bare W(110), MoCl5 adsorbed on a full inhibitor layer of 1-hexene (bound by BuCHCH2 → C6H11* + ½ H2; 3.4 per nm²), 1.48 nm² cell by transition-state theory on rev-vdW-DF2//r2SCAN+rVV10 (remark: not checked against measurements; it binds more strongly between the inhibitors; the adsorbed precursor is ionized, so this holds only at about one per cell; with estimated vibrations) => Arrhenius activation energy of molecular desorption (400 °C) 1.72 eV, log10 of the rate constant of molecular desorption in s⁻¹ (250 °C) 0.2, log10 of the rate constant of molecular desorption in s⁻¹ (400 °C) 4.0, log10 of the rate constant of molecular desorption in s⁻¹ (550 °C) 6.3
amorphous Al2O3 with 7.2 OH per nm², MoO2Cl2 adsorbed on a full inhibitor layer of HCOOH (bound by HCOOH + OH* → CHO2* + H2O; 4.5 per nm²), less one molecule per cell,, 1.11 nm² cell by transition-state theory on r2SCAN+rVV10 (remark: not checked against measurements; one patch of a glass that a learned potential made; the slab has a lower form; with estimated vibrations) => Arrhenius activation energy of molecular desorption (400 °C) 0.76 eV, log10 of the prefactor of molecular desorption in s⁻¹ (400 °C) 17.3, log10 of the rate constant of molecular desorption in s⁻¹ (250 °C) 9.9, log10 of the rate constant of molecular desorption in s⁻¹ (400 °C) 11.6, log10 of the rate constant of molecular desorption in s⁻¹ (550 °C) 12.6
bare ruthenium(0001), RuO4 adsorbed on a full inhibitor layer of trichloro(propyl)silane (bound by Si(nPr)Cl3 → SiC3H7Cl* + 2 Cl*; 1.3 per nm²), less one molecule per cell,, 1.57 nm² supercell by transition-state theory on r2SCAN+rVV10 (remark: not checked against measurements; with estimated vibrations) => Arrhenius activation energy of molecular desorption (250 °C) 4.77 eV, log10 of the prefactor of molecular desorption in s⁻¹ (250 °C) 17.7, log10 of the rate constant of molecular desorption in s⁻¹ (150 °C) -39.1, log10 of the rate constant of molecular desorption in s⁻¹ (250 °C) -28.2, log10 of the rate constant of molecular desorption in s⁻¹ (350 °C) -20.8
SiOCH, modeled as methylated amorphous SiO2 with 2.8 Si-CH3 and 1.4 OH per nm², MoCl5 adsorbed, 1.45 nm² supercell by transition-state theory on rev-vdW-DF2//r2SCAN+rVV10 (remark: not checked against measurements; one patch of a glass that a learned potential made; the slab may have a lower form) => Arrhenius activation energy of molecular desorption (250 °C) 0.54 eV, log10 of the rate constant of molecular desorption in s⁻¹ (150 °C) 11.1, log10 of the rate constant of molecular desorption in s⁻¹ (250 °C) 12.3
bare Cu(111), HfI4 adsorbed on a full inhibitor layer of ethanol (bound by EtOH → C2H5O* + ½ H2; 4.7 per nm²), less one molecule per cell,, 1.48 nm² cell by transition-state theory on r2SCAN+rVV10 (remark: not checked against measurements; the inhibitors move aside, over an unknown barrier; with estimated vibrations) => Arrhenius activation energy of molecular desorption (250 °C) 3.60 eV, log10 of the prefactor of molecular desorption in s⁻¹ (250 °C) 18.2, log10 of the rate constant of molecular desorption in s⁻¹ (150 °C) -24.7, log10 of the rate constant of molecular desorption in s⁻¹ (250 °C) -16.5, log10 of the rate constant of molecular desorption in s⁻¹ (350 °C) -10.9
β-Si3N4(0001) with 6.0 OH/nm² and 6.0 NH/nm², Mo(CO)6 adsorbed, 1.50 nm² supercell by transition-state theory on HSE06-D3(BJ)//r2SCAN+rVV10 (remark: not checked against measurements; the slab has a lower form) => Arrhenius activation energy of molecular desorption (250 °C) 0.55 eV, log10 of the rate constant of molecular desorption in s⁻¹ (150 °C) 10.5, log10 of the rate constant of molecular desorption in s⁻¹ (250 °C) 11.8, log10 of the rate constant of molecular desorption in s⁻¹ (350 °C) 12.6
bare molybdenum(110), MoO2Br2 adsorbed on a full inhibitor layer of aniline (bound by aniline → C6H6N* + ½ H2; 2.6 per nm²), 1.54 nm² supercell by transition-state theory on optB88-vdW//r2SCAN+rVV10 (remark: not checked against measurements; the adsorbed precursor has a lower state, perhaps behind a barrier; the inhibitors move aside, over an unknown barrier; with estimated vibrations) => Arrhenius activation energy of molecular desorption (400 °C) 0.92 eV, log10 of the rate constant of molecular desorption in s⁻¹ (250 °C) 9.3, log10 of the rate constant of molecular desorption in s⁻¹ (400 °C) 11.3, log10 of the rate constant of molecular desorption in s⁻¹ (550 °C) 12.5
amorphous HfO2 with 6.7 OH per nm², HfCl4 adsorbed on a full inhibitor layer of iodoethane (bound by EtI → C2H5* + I*; 1.7 per nm²), 1.19 nm² cell by transition-state theory on optB88-vdW//r2SCAN+rVV10 (remark: not checked against measurements; one patch of a glass that a learned potential made; with estimated vibrations) => Arrhenius activation energy of molecular desorption (250 °C) 1.63 eV, log10 of the rate constant of molecular desorption in s⁻¹ (150 °C) -1.3, log10 of the rate constant of molecular desorption in s⁻¹ (250 °C) 2.5, log10 of the rate constant of molecular desorption in s⁻¹ (350 °C) 5.0
bare TiN(100) surface, bis(ethylcyclopentadienyl)ruthenium adsorbed on a full inhibitor layer of pyridine (bound by pyridine → C5H4N* + ½ H2; 4.5 per nm²), 1.78 nm² supercell by transition-state theory on optB88-vdW//r2SCAN+rVV10 (remark: not checked against measurements; with estimated vibrations) => Arrhenius activation energy of molecular desorption (250 °C) 0.74 eV, log10 of the rate constant of molecular desorption in s⁻¹ (150 °C) 9.4, log10 of the rate constant of molecular desorption in s⁻¹ (250 °C) 11.1, log10 of the rate constant of molecular desorption in s⁻¹ (350 °C) 12.2
Cu2O(100) with 5.6 bridging OH per 100 Å² (model for the native oxide on copper), (1,3-cyclohexadiene)(p-cymene)ruthenium adsorbed, 1.43 nm² supercell by transition-state theory on HSE06-D3(BJ)//r2SCAN+rVV10 (remark: not checked against measurements; crowded by its periodic images) => Arrhenius activation energy of molecular desorption (250 °C) 1.34 eV, log10 of the rate constant of molecular desorption in s⁻¹ (150 °C) 2.3, log10 of the rate constant of molecular desorption in s⁻¹ (250 °C) 5.4, log10 of the rate constant of molecular desorption in s⁻¹ (350 °C) 7.4, log10 of the rate constant of molecular desorption in s⁻¹ (450 °C) 8.9
bare Co(0001), tetrakis(dimethylamido)hafnium adsorbed on a full inhibitor layer of (dimethylamino)trimethylsilane (bound by SiMe3(NMe2) → SiC5H14N* + ½ H2; 2.0 per nm²), less one molecule per cell,, 1.47 nm² cell by transition-state theory on optB88-vdW//r2SCAN+rVV10 (remark: not checked against measurements; with estimated vibrations) => Arrhenius activation energy of molecular desorption (250 °C) 1.26 eV, log10 of the rate constant of molecular desorption in s⁻¹ (150 °C) 4.1, log10 of the rate constant of molecular desorption in s⁻¹ (250 °C) 7.0, log10 of the rate constant of molecular desorption in s⁻¹ (350 °C) 8.9